DFT results

Task: estimate the r²SCAN result for Sr2Ag4AuGa3 (P-4m2).
Answer: width of hyperbolic range 0.00 eV and mean interband ε2 from 800 to 2500 nm 40